First-principles data

At the HISS level, a •N≡Ga2Al dangling bond with the N replaced by Se, near the interface of Si3N4 on polar-face Al0.25Ga0.75N (in the Al0.25Ga0.75N, 1.1 Å away from interface 2 with Si3N4, nitrogen face (000-1)) (remark: one site in one model; shallow levels aren't counted) shows a stable charge across the gap of Al0.25Ga0.75N of 0.00 e.